When BGa₂Mn₂Y₂ (space group C2/m) is calculated with AM05, the average DOS within approximately ±0.2 eV of the Fermi level is 0.638 states/eV per atom.